Calculated properties

crystal; space group; system; method; result
orthorhombic lithium orthotitanate; Cmcm; -; MACE-MPA-0 (machine-learned potential); V/N 10.4 Å³/atom
monoclinic PdNi3GeSi3; Pm; -1.5% biaxial strain in the (100) plane; DFT-PBEsol; "first-shell Ge bond distance (max.) 2.799 angstrom; lattice strain Δd/d0 of the (100) planes 1.542 %"